Compound; Symmetry; Case; Functional; Remark; Result; lab value
In5Nb12O32; P2/m; -; r2SCAN meta-GGA; -; V/N 15.5 Å3/atom; -
MgBeGa; Pnma; (210) surface; r2SCAN meta-GGA; -; surface energy σ 0.94 J m⁻²; -
AlSi2S; No. 164; -; r2SCAN meta-GGA; -; formation energy -0.51 eV per atom; -
KSiTe; No. 202; -; r2SCAN+rVV10; -; formation energy -0.67 eV per atom; -
Ni3GaSb; No. 187; -; r2SCAN+rVV10; -; formation energy -0.32 eV per atom; -
GdSn22SbO48; Cmm2; -; r2SCAN meta-GGA; the magnetic order is undecided; total magnetic moment per atom 0.10 μB per atom; -
Cu2Sb-type MnAlGe; P4/nmm; (001) surface, slab: large; the study of adsorption in BEEF-vdW (on RPBE's structures); -; "σ_BEEF-vdW(ΔE_ads(H)) 0.12 eV; σ_BEEF-vdW(ΔE_ads(S)) 0.16 eV; BEEF-vdW ensemble standard deviation of E_ads(H) − E_ads(S) 0.18 eV"; -
Rh5IrSe8; No. 10; -; r2SCAN meta-GGA; -; calculated band gap 0.00 eV; -
Li3SiSe4; P-1; -; HSE06 hybrid DFT; -; "calculated direct band gap 3.11 eV; calculated SOC-corrected band gap 2.96 eV"; -
(010)-oriented Li3Al5Te8 surface; No. 1; -; r2SCAN+rVV10; -; surface energy σ 0.47 J m⁻²; -
(001)-oriented HgIn2SiSe4S2 surface; No. 81; -; HSE06, as a correction to r2SCAN+rVV10; -; "ionisation energy (IE) of the most stable crystal face calculated with HSE06 6.75 eV; EA (HSE06) 5.12 eV"; -
PdHf8Ge4Te8; No. 156; -; r2SCAN meta-GGA; -; V/N 26.2 Å3/atom; -
Na2SrBr4; No. 55; -; r2SCAN meta-GGA; -; calculated band gap 4.75 eV; -
Ba4RuO5; No. 71; -; r2SCAN meta-GGA; -; calculated band gap 0.18 eV; -
(110)-oriented Co4Ga3Sn surface; No. 229; -; r2SCAN meta-GGA; on the CoGa side of (110), next to Co; "r2SCAN activation energy for dissociation of adsorbed H2 0.08 eV; r2SCAN transition-state energy for H2 dissociation -0.32 eV; dissociative chemisorption energy of H2 with fragments on neighbouring sites at the r²SCAN level -0.51 eV"; -
Cd2TeSe; No. 156; -; HSE06 hybrid DFT; -; calculated band gap 1.07 eV; -
WAl12; Im-3; -; r2SCAN meta-GGA; -; total magnetic moment per atom 0.00 μB per atom; -
(021)-oriented PtAl3 surface; No. 63; -; the study of adsorption in HSE06+D4 (starting from r2SCAN's structures); -; CO adsorption energy (HSE06+D4) -0.77 eV; -
BiSc2SbO8; No. 44; -; an optimally tuned hybrid (PBE-based); -; "tuned short-range exact-exchange mixing parameter 27.1 %; second central moment of the Wannier function used in the tuning procedure 1.00 Å²"; -
Li2Nd2Si3; Cmcm; -; r2SCAN meta-GGA; -; compression modulus 70 GPa; -
LiCu2Si; No. 225; -; r2SCAN meta-GGA; -; total magnetic moment per atom 0.00 μB per atom; -
HfO; Fm-3m; -; r2SCAN meta-GGA; -; "density 13.70 g/cc; cohesion energy 6.71 eV per atom; electronic density of states at the Fermi level N(E_F) 0.447 per eV per atom"; -
LaMgSiO4F; No. 15; -; r2SCAN+rVV10; -; shear modulus of elasticity 57 GPa; -
ZnSnP2; R-3m; -; r2SCAN+rVV10; -; formation energy -0.12 eV per atom; ZnSnP2 (I-42d): formation enthalpy -86.6 kJ/mol, or -0.224 eV/atom